First-principles data

amorphous InGaZnO4 of low density (4.75 g/cm³), O atom (neighbours Zn at 1.85 Å (which has 3 O), Zn at 1.93 Å (4 O), In at 2.04 Å (4 O); 2.91 Å from the defect) at an O vacancy (charge 0; the missing O was bonded to 1 In and 1 Ga; nearest metals In at 1.6 Å, Ga at 1.6 Å, In at 3.2 Å, Zn at 3.6 Å and Ga at 3.8 Å); r2SCAN ΔSCF (remark: not checked against measurements; a learned potential made the glass); ΔE_B(O 1s) with respect to the pristine-film O average: 0.44 eV